With r²SCAN molecular dynamics, we obtain for one impact of a neutral 35 eV Ar atom on initially clean Si(100)-p(2×2) buckled-dimer surface with F at a coverage of 13.5 × 10¹⁴ cm⁻² (θ = 0°, impact point 0.1 Å from the uppermost Si atom, impact parameters 1.30 Å and 1.50 Å to two F atoms at +0.8 Å and +0.6 Å relative to the top, T$_{s}$ = 0 K) (remark: one trajectory, not a mean) a greatest depth of the Ar (below the host's highest atom, negative above it) of -1.19 Å, a closest approach of the projectile to any F atom of 1.74 Å, a closest approach of the projectile to any Si atom of 1.46 Å, a greatest recoil energy of any of the slab's Si atoms of 13.30 eV and a greatest recoil energy of any of the slab's F atoms of 5.35 eV.